A film with its surfaces parallel to the (101) planes of Ta$_{5}$Nb$_{2}$ (roughly 10 Å in thickness, a {710} face of the cubic parent, outermost tantalum substituted with tungsten) was studied in r²SCAN, where its work function φ equals 3.78 eV.
the tetragonal HfZr$_{2}$Cu(110) surface (P4/mmm) (4.4 Å thick film) was studied in r²SCAN, where its work function φ equals 3.94 eV.
Within HISS, the hexagonal Sc$_{2}$ZrO(11$\bar{2}$0) surface (P6$_{3}$/mmc) (7.9 Å thick film) is found to have a work function φ of 3.34 eV.
Within r²SCAN+SOC, the (100) surface of BaGa4 (I4/mmm) (13.6 Å film) is found to have a work function φ of 3.53 eV.
the tetragonal ZrTaSi(100) surface (P4/nmm) (9.5 Å thick film) was studied in PBEsol, where its work function φ equals 4.06 eV.
the orthorhombic AuAl(010) surface (Pnma) (5.3 Å thick film) was studied in HSE06, where its work function φ equals 4.16 eV.
Within HSEsol+SOC, the (100) surface of Cu2HgSiS4 (I-42m) (8.1 Å film) is found to have a work function φ of 6.34 eV.
The (10-10) surface of WCo4Al (P-3m1) (4.0 Å film) was studied in PBEsol, where its work function φ equals 4.47 eV.
the orthorhombic Pt$_{2}$PdB(100) surface (Cmcm) (8.4 Å thick film) was studied in PBEsol, where its work function φ equals 5.32 eV.
A film with its surfaces parallel to the (110) planes of Ti$_{3}$WRu$_{2}$ (~9 Å thick, outermost Ru replaced by Co) was studied in r²SCAN (remark: doubtful), where its work function φ equals 4.41 eV.
Within HSE06, the tetragonal Mg$_{2}$ZnN$_{2}$(100) surface (I4/mmm) (4.7 Å thick film) is found to have a work function φ of 3.83 eV.
Within r²SCAN+SOC, the hexagonal Mg$_{3}$PtAl$_{3}$Ge$_{2}$(10$\bar{1}$0) surface (P$\bar{6}$2m) (17.5 Å thick film) is found to have a work function φ of 3.95 eV.
the monoclinic Sr$_{2}$AuIn$_{3}$(010) surface (Cm) (7.3 Å thick film) was studied in HSE12, where its work function φ equals 3.55 eV.
A film with its surfaces parallel to the (11$\bar{2}$0) planes of Ag$_{3}$Al (~9 Å thick, outermost Ag replaced by Zn) was studied in PBEsol, where its work function φ equals 4.21 eV.
the orthorhombic TaNiP(100) surface (Pnma) (12.1 Å thick film) was studied in mBEEF, where its work function φ equals 5.08 eV.
Within LDA, the (101) surface of V4MoMn5 (P4/mmm) (11.2 Å film) is found to have a work function φ of 3.68 eV.
the rhombohedral V$_{2}$CoNiSi$_{2}$(11$\bar{2}$0) surface (R$\bar{3}$m) (3.8 Å thick film) was studied in PBEsol, where its work function φ equals 4.54 eV.
The (100) surface of Zr3Ta2C5 (C2/m) (14.0 Å film) was studied in r²SCAN+SOC, where its work function φ equals 4.65 eV.
Within HSE06, the (010) surface of V11Cr (Cmmm) (6.3 Å film) is found to have a work function φ of 5.02 eV.
the cubic MgZrRuRh(110) surface (F$\bar{4}$3m) (8.9 Å thick film) was studied in HSE03, where its work function φ equals 4.16 eV.
the tetragonal TiNb$_{2}$Ga$_{4}$(101) surface (I4/mmm) (8.4 Å thick film) was studied in PBEsol, where its work function φ equals 4.51 eV.
Within r²SCAN+rVV10, the orthorhombic Ti$_{3}$Ru$_{3}$Ni$_{2}$Al$_{2}$(010) surface (Amm2) (6.2 Å thick film) is found to have a work function φ of 4.66 eV.
the rhombohedral BaRh$_{2}$In(10$\bar{1}$0) surface (R$\bar{3}$m) (4.0 Å thick film) was studied in r²SCAN, where its work function φ equals 3.06 eV.
Within r²SCAN+SOC, the (10-10) surface of Y3CuAl3Si2 (P-62m) (17.8 Å film) is found to have a work function φ of 2.89 eV.